First-principles data

Within r2SCAN, Ta3V8Au [P3m1] is found to have a formation energy per atom of -0.1 eV atom⁻¹.
Within r2SCAN, CaB₂C₆ [Fmm2, orthorhombic] is found to have a bandgap pressure coefficient αP of -4.4 meV/GPa, a calculated V(dE_g/dV) of 0.43 eV, a calculated aV (lowest direct gap) of 0.43 eV and a bulk modulus B of 97.2 GPa.
KNiBr₃ [P6₃/mmc, hexagonal] was studied in r2SCAN+U+rVV10, where its formation energy per atom equals -1.2 eV atom⁻¹.
USiSe [I4/mmm] was studied in r2SCAN, where its ε″ (interband, 3 eV) equals 12 and its ε″ (interband, 5 eV) equals 11.